Simulation summary

monoclinic V₃GaO₉ (space group C2/c, monoclinic); r2SCAN meta-GGA; static dielectric constant: 9.7
Ga2Al6P6S3 (space group Cmc21); r2SCANh; static dielectric constant: 8.8
monoclinic WNdBO₆ (space group P2₁, monoclinic); r2SCANh; static dielectric constant: 12.6
Ba5Hf4S13 (space group I4/mmm); HSEsol; static dielectric constant: 61.0
orthorhombic TaMg₂N₃ (space group Cmc2₁, orthorhombic); r2SCAN meta-GGA; static dielectric constant: 9.3
monoclinic TiZr₅Hf₆Ba₁₂O₃₆ (space group C2/m, monoclinic); r2SCAN meta-GGA; static dielectric constant: 62.3
orthorhombic Ta₃Li₃OS₂F₁₂ (space group Cmcm, orthorhombic); r2SCANh; static dielectric constant: 5.5
A-type Dy₂O₃; r2SCAN meta-GGA; static dielectric constant: 18.7 [experiment: Dy2O3 (Ia-3): static permittivity 12.1 (293 K, at 0.5 to 1.5 MHz)]
Cu2SnSiSe4 (space group P3121); r2SCANh; static dielectric constant: 31.7
hexagonal Cs₂Ge₄O₉ (space group P6₃/m, hexagonal); r2SCANh; static dielectric constant: 7.7
orthorhombic ScAu₂LuS₄ (space group Pmc2₁, orthorhombic); r2SCANh; static dielectric constant: 13.8
orthorhombic ScCuS₂ (space group Pnma, orthorhombic); r2SCANh; static dielectric constant: 16.5
monoclinic BiAsO₃ (space group Cc, monoclinic); r2SCAN+D4; static dielectric constant: 14.1
monoclinic Ti₁₅ScNaO₃₂ (space group Pm, monoclinic); B3LYP; static dielectric constant: 38.9
A-La₂O₃; r2SCAN meta-GGA; static dielectric constant: 26.1 [experiment: static permittivity 30 (hexagonal)]
orthorhombic GaScO₃ (space group Pna2₁, orthorhombic); r2SCAN meta-GGA; static dielectric constant: 15.2